Computed values

[r2SCAN, at 0 K, by one route] K2(HTeO3)2·H2O (space group P21): Ps = 57.2 μC/cm²
[r2SCAN+U, at 0 K, by one route] NaLi2FeF6 (space group R3): Ps = 33.1 μC/cm²
[r2SCAN, at 0 K, by one route] Sb2AsF9 (space group Ama2): Ps = 42.5 μC/cm²
[r2SCAN+rVV10, at 0 K, by one route] MoO3·H2O (space group C2): Ps = 36.1 μC/cm²